DFT results

LDA run on YSc2AlO6 (R3) finished: elastic stiffness coefficient c44 = 87.23 GPa, highest Γ-point phonon frequency of the simulation cell = 669.7 cm⁻¹, enthalpy of mixing ΔH_mix from the R3 end members YAl3O6 and YSc3O6 = 50.32 meV atom⁻¹, Poisson's ratio νH in the Hill approximation = 0.314, vL (polycrystal) = 8.230 km s⁻¹, speed of sound (shear waves, polycrystal) = 4.290 km s⁻¹
rigid-ion Morse (force field) run on MgZnSiGeO6 (R3) finished: elastic stiffness coefficient c44 = 59.37 GPa, highest Γ-point phonon frequency of the simulation cell = 893.8 cm⁻¹, enthalpy of mixing ΔH_mix from the R3 end members MgZnGe2O6 and MgZnSi2O6 = 6.721 meV atom⁻¹, Poisson's ratio νH in the Hill approximation = 0.305, vL (polycrystal) = 7.840 km s⁻¹, speed of sound (shear waves, polycrystal) = 4.153 km s⁻¹
SevenNet-0 (machine-learned potential) run on Mn2NiZn (P4/mmm) finished: elastic stiffness coefficient c44 = 51.84 GPa, Poisson's ratio νH in the Hill approximation = 0.325
PBE run on HgCdSeTe (P3m1, no. 156) (remark: doubtful) finished: elastic stiffness coefficient c44 = 10.84 GPa, Poisson's ratio νH in the Hill approximation = 0.356, vL (polycrystal) = 2.899 km s⁻¹, speed of sound (shear waves, polycrystal) = 1.370 km s⁻¹, ΘD (elastic) = 142.7 K